Calculated properties

1. otherwise H-terminated Si(001)-(2×1) with rebonded SB steps, reaction SiHCl(g) → SiHCl* (addition to dangling bonds; the Si atom bridges the two sites) at two neighbouring rebonded atoms at a step's foot (bare Si and bare Si), in-plane supercell area 4.73 nm²: r2SCAN+rVV10 length after reaction of the shorter of the two Si-Si bonds formed 2.39 Å, final-state Si–Si bond length for the longer of the two newly formed bonds 2.39 Å
2. 4H-SiC(11-20) with all other sites capped by H, reaction SiHCl3(g) → SiCl3* + H* (dissociative adsorption; SiCl3 goes to the Si atom and H to the C atom) at two bonded surface atoms (bare Si and bare C), in-plane supercell area 1.07 nm²: r2SCAN+rVV10 Si-Si bond length of the newly formed bond in the product 2.44 Å, length of the newly formed H-C bond in the product 1.10 Å